Simulation summary

Task: estimate the r²SCAN result for GaIr2CaAs (space group No. 129).
Answer: unscreened plasma energy of free electrons 4.39 eV, least unscreened plasma energy over polarisations 4.20 eV, lowest plasmon 18.31 eV, sunlight absorbed by an opaque piece 44 %, daylight through a 10 nm film 29 % and width of hyperbolic range 0.00 eV

Q: What does r²SCAN give for Au5Cu6Pt (space group No. 71)?
A: The unscreened plasma energy of free electrons is 6.90 eV, the least unscreened plasma energy over polarisations is 6.33 eV, the plasmonic quality −ε1/ε2 at 633 nm is 0.89, the sunlight absorbed by an opaque piece is 28 %, the daylight through a 10 nm film is 34 % and the width of hyperbolic range is 0.00 eV.

Q: What does r²SCAN give for NiLaP (space group No. 194)?
A: The unscreened plasma energy of free electrons is 2.86 eV, the least unscreened plasma energy over polarisations is 2.08 eV, the lowest plasmon is 14.63 eV, the sunlight absorbed by an opaque piece is 55 %, the daylight through a 10 nm film is 32 % and the width of hyperbolic range is 0.14 eV.

Task: estimate the r²SCAN result for Cs3Cd4F12 (space group Im-3m).
Answer: unscreened plasma energy of free electrons 1.79 eV, lowest plasmon 1.25 eV, width of clear window above plasmon 5.98 eV, sunlight absorbed by an opaque piece 82 %, daylight through a 10 nm film 99 % and mean interband ε2 from 800 to 2500 nm 0.30

Task: estimate the r²SCAN result for Au4BaSi (space group No. 63).
Answer: unscreened plasma energy of free electrons 3.53 eV, least unscreened plasma energy over polarisations 3.20 eV, plasmonic quality −ε1/ε2 at 633 nm 0.58, sunlight absorbed by an opaque piece 37 %, daylight through a 10 nm film 33 % and width of hyperbolic range 0.00 eV

Q: What does r²SCAN give for Ni3RhB2 (space group C2/m)?
A: The unscreened plasma energy of free electrons is 4.08 eV, the least unscreened plasma energy over polarisations is 3.66 eV, the lowest plasmon is 18.09 eV, the sunlight absorbed by an opaque piece is 43 %, the daylight through a 10 nm film is 26 % and the width of hyperbolic range is 0.00 eV.

Task: estimate the r²SCAN result for In3Pd2NiMg3 (space group No. 189).
Answer: unscreened plasma energy of free electrons 5.61 eV, least unscreened plasma energy over polarisations 5.25 eV, lowest plasmon 12.19 eV, plasmonic quality −ε1/ε2 at 633 nm 0.87, sunlight absorbed by an opaque piece 29 % and daylight through a 10 nm film 30 %

Task: estimate the r²SCAN result for IrMg2Ca8 (space group No. 12).
Answer: unscreened plasma energy of free electrons 2.88 eV, least unscreened plasma energy over polarisations 2.67 eV, lowest plasmon 9.38 eV, plasmonic quality −ε1/ε2 at 633 nm 0.95, sunlight absorbed by an opaque piece 33 % and daylight through a 10 nm film 51 %

Task: estimate the r²SCAN result for Zn4NiBa2 (space group No. 139).
Answer: unscreened plasma energy of free electrons 2.54 eV, least unscreened plasma energy over polarisations 2.34 eV, lowest plasmon 9.40 eV, sunlight absorbed by an opaque piece 53 %, daylight through a 10 nm film 34 % and width of hyperbolic range 0.00 eV

Q: What does r²SCAN give for CuPt2Zr (space group No. 59)?
A: The unscreened plasma energy of free electrons is 4.95 eV, the least unscreened plasma energy over polarisations is 3.47 eV, the lowest plasmon is 13.43 eV, the sunlight absorbed by an opaque piece is 44 %, the daylight through a 10 nm film is 19 % and the width of hyperbolic range is 0.00 eV.

Task: estimate the r²SCAN result for GaIr2BaP (space group No. 107).
Answer: unscreened plasma energy of free electrons 2.96 eV, least unscreened plasma energy over polarisations 2.56 eV, lowest plasmon 12.79 eV, sunlight absorbed by an opaque piece 53 %, daylight through a 10 nm film 35 % and width of hyperbolic range 0.00 eV

Task: estimate the r²SCAN result for Sn2ZnPdBa (space group No. 119).
Answer: unscreened plasma energy of free electrons 4.77 eV, least unscreened plasma energy over polarisations 4.64 eV, lowest plasmon 11.53 eV, sunlight absorbed by an opaque piece 45 %, daylight through a 10 nm film 22 % and width of hyperbolic range 0.00 eV

Task: estimate the r²SCAN result for La2NiGa4Sn2 (space group I4/mmm).
Answer: unscreened plasma energy of free electrons 3.98 eV, least unscreened plasma energy over polarisations 3.79 eV, lowest plasmon 13.59 eV, plasmonic quality −ε1/ε2 at 633 nm 0.39, sunlight absorbed by an opaque piece 34 % and daylight through a 10 nm film 21 %

Q: What does r²SCAN give for Ti2MnFe (space group P4/mmm)?
A: The unscreened plasma energy of free electrons is 5.04 eV, the lowest plasmon is 15.85 eV, the sunlight absorbed by an opaque piece is 44 %, the daylight through a 10 nm film is 27 %, the width of hyperbolic range is 0.00 eV and the mean interband ε2 from 800 to 2500 nm is 28.

Q: What does r²SCAN give for Ga2Co2LaB (space group No. 123)?
A: The unscreened plasma energy of free electrons is 3.34 eV, the least unscreened plasma energy over polarisations is 2.60 eV, the lowest plasmon is 14.44 eV, the sunlight absorbed by an opaque piece is 50 %, the daylight through a 10 nm film is 28 % and the width of hyperbolic range is 0.00 eV.

Task: estimate the r²SCAN result for Al4GaCu7 (space group No. 2).
Answer: unscreened plasma energy of free electrons 6.28 eV, least unscreened plasma energy over polarisations 5.78 eV, lowest plasmon 16.50 eV, plasmonic quality −ε1/ε2 at 633 nm 0.04, sunlight absorbed by an opaque piece 32 % and daylight through a 10 nm film 15 %

Task: estimate the r²SCAN result for Hf2Ta2AlC3 (space group P63/mmc).
Answer: unscreened plasma energy of free electrons 3.18 eV, least unscreened plasma energy over polarisations 1.75 eV, lowest plasmon 21.53 eV, sunlight absorbed by an opaque piece 49 %, daylight through a 10 nm film 24 % and width of hyperbolic range 0.00 eV

Q: What does r²SCAN give for AlPt4Pd4 (space group No. 139)?
A: The unscreened plasma energy of free electrons is 5.87 eV, the least unscreened plasma energy over polarisations is 5.81 eV, the lowest plasmon is 22.44 eV, the plasmonic quality −ε1/ε2 at 633 nm is 0.63, the sunlight absorbed by an opaque piece is 28 % and the daylight through a 10 nm film is 22 %.

Q: What does r²SCAN give for CoZr2 (space group No. 62)?
A: The unscreened plasma energy of free electrons is 3.20 eV, the least unscreened plasma energy over polarisations is 2.54 eV, the lowest plasmon is 16.64 eV, the sunlight absorbed by an opaque piece is 44 %, the daylight through a 10 nm film is 18 % and the width of hyperbolic range is 0.00 eV.

Task: estimate the r²SCAN result for Ba2Au3Zn4Sn (space group P-4m2).
Answer: unscreened plasma energy of free electrons 3.81 eV, least unscreened plasma energy over polarisations 2.31 eV, lowest plasmon 10.26 eV, plasmonic quality −ε1/ε2 at 633 nm 0.48, sunlight absorbed by an opaque piece 35 % and daylight through a 10 nm film 24 %

Q: What does r²SCAN give for CuPd2Nb (space group No. 139)?
A: The unscreened plasma energy of free electrons is 3.28 eV, the least unscreened plasma energy over polarisations is 2.75 eV, the lowest plasmon is 21.77 eV, the sunlight absorbed by an opaque piece is 45 %, the daylight through a 10 nm film is 17 % and the width of hyperbolic range is 0.00 eV.

Task: estimate the r²SCAN result for Ag6PdCa2 (space group No. 12).
Answer: unscreened plasma energy of free electrons 5.49 eV, least unscreened plasma energy over polarisations 5.12 eV, lowest plasmon 7.77 eV, plasmonic quality −ε1/ε2 at 633 nm 1.8, sunlight absorbed by an opaque piece 25 % and daylight through a 10 nm film 48 %

Task: estimate the r²SCAN result for AuAgPt2 (space group No. 12).
Answer: unscreened plasma energy of free electrons 7.15 eV, least unscreened plasma energy over polarisations 6.30 eV, plasmonic quality −ε1/ε2 at 633 nm 0.76, sunlight absorbed by an opaque piece 28 %, daylight through a 10 nm film 29 % and width of hyperbolic range 0.00 eV

Q: What does r²SCAN give for RuNiTa6 (space group No. 200)?
A: The unscreened plasma energy of free electrons is 3.44 eV, the lowest plasmon is 22.22 eV, the plasmonic quality −ε1/ε2 at 633 nm is 0.08, the sunlight absorbed by an opaque piece is 34 %, the daylight through a 10 nm film is 12 % and the mean interband ε2 from 800 to 2500 nm is 58.